Simulation summary

Task: estimate the HSE06 on r²SCAN geometries result for an O atom (bonded to 1 In, 1 Ga and 1 Zn; 3.36 Å from the defect) at an O vacancy (charge 0; the missing O was bonded to 3 In and 1 Zn; nearest metals In at 1.9 Å, In at 2.2 Å, Zn at 2.5 Å, In at 2.6 Å and Ga at 3.2 Å) in amorphous oxide with a metal composition of In:Ga:Zn = 4:1:1 (remark: such values missed their lab check; a learned potential made the glass).
Answer: C_Q (e²qQ/h) of ¹⁷O 4.76 MHz

Task: estimate the r²SCAN ΔSCF on r²SCAN+rVV10 geometries result for a C atom (bonded to O and Cr, and to O of the surface) of intact adsorbed Cr(CO)6 on hydroxylated m-HfO2(-111) with terminal and bridging OH coverages of 2.3 and 2.3 nm⁻² (0.76 nm⁻² coverage) (remark: its lab check passed, but had no case like this; a bond of the surface opens; less sure, as electrons probably drifted into a level that the hole pulls down).
Answer: EB(C 1s) (adsorbate-free surface E_vac = 0, calibrated to one experimental line) 292.35 eV

Task: estimate the transition-state theory on PBEsol with r²SCAN+rVV10's prefactor result for one Sb adatom at the A step of Zn(0001), the step with a square microfacet (remark: the same calculation in r2SCAN+rVV10 missed its lab check on barriers).
Answer: intralayer hop rate per path on the terrace, 25 °C 1.4e+10 s⁻¹ and intralayer hop rate per path on the terrace, 100 °C 3.9e+10 s⁻¹

Q: What does HSE06 + one-dimensional multiphonon theory give for Sc on Al's site next to interstitial H in wurtzite AlN (space group P63mc) (net spin 1 μB at charge 0 and 0 μB at charge -1) (remark: one charge is never the lowest (negative U); other routes probably dominate; such values missed their lab check badly, and real capture can be far faster)?
A: The σp (direct multiphonon, 300 K, q = -1) is 1.2e-17 cm², the σp (direct multiphonon, 150 K, q = -1) is 1.8e-17 cm², the σp (direct multiphonon, 450 K, q = -1) is 1.3e-17 cm², the nonradiative hole capture coefficient at 300 K, direct multiphonon emission, for a centre initially in charge state -1 is 1.1e-10 cm³/s and the apparent activation energy Eσ for hole capture at charge -1, from the cross-section near 300 K is 0.00 eV.

Task: estimate the DFT-r2SCAN result for Si substituting for Co at the coincidence interface of B20 CoSi(001) with TiN(001) (single antisite per 0.77 nm², domain-matched 4:9 in surface cells, rotated 0°, residual strain of -2.4% and -2.4% in the TiN) (remark: not checked against measurements; an idealized interface, with no sites tried inside the TiN; r2SCAN probably overstates its magnetism; the host has moments that may be an artifact; the interface was relaxed in a higher electronic state).
Answer: minimum segregation energy over all sites, relative to a substitutional site in bulk CoSi (negative if bound) -1.61 eV

Q: What does r²SCAN+rVV10//rev-vdW-DF2 give for adsorbed Si3H8 reacting with adsorbed I to give adsorbed SiH3SiH2SiH2 plus adsorbed HI on the Si-terminated (10-12) surface of TaSi2 precovered with 6.5 I per nm² (surface cell area 1.53 nm²) (remark: the same calculation in rev-vdW-DF2 missed its lab check on clean surfaces' barriers; the surface itself rearranges; an adsorbed state may be short-lived; the barrier may be too high, as the path starts above the reactants' lowest state; the layer rearranges into a higher form than its reference, and a lower one may exist; the search may have missed a lower arrangement of the layer; a lower path, on which other bonds change too, may exist)?
A: The reverse barrier referenced to the products adsorbed separately is 1.45 eV.

Q: What does DFT-r2SCAN give for an O atom (bonded to 1 In and 2 Ga; 2.63 Å from the defect) at an O vacancy (charge 0; the missing O was bonded to 1 In and 3 Ga; nearest metals Ga at 1.4 Å, In at 2.0 Å, Ga at 2.3 Å, Ga at 2.6 Å and Ga at 3.5 Å) in amorphous oxide with a metal composition of In:Ga:Zn = 1:2:1 (remark: not checked against measurements; a learned potential made the glass; with the core hole its sign may differ)?
A: The O 1s BE shift (initial state only) vs. mean O BE of the defect-free film is -0.16 eV and the change in the atom's initial-state O 1s binding energy on introducing the defect is 0.09 eV.

Task: estimate the DFT-r2SCAN result for Ta at the coincidence boundary between Cu (111) and Ti (0001) (one solute atom per 0.66 nm², with Ti strained -0.6% and -0.6% to fit a 4:3 surface-cell match at 30° rotation) (remark: not checked against measurements; an idealized interface, with no sites tried inside the Ti; the conductor would break within itself first).
Answer: energy of segregation to the free titanium fracture surface from substitutional solution in bulk copper (negative when exothermic) 1.10 eV